formula, symmetry, theory, result
MgZnSe2, R3m, vdW-DF-cx, volume per atom 24.4 Å³/atom
TiTaRu₂, P4/mmm, DFT (PBE), average Fermi velocity 3.157 10⁵ m/s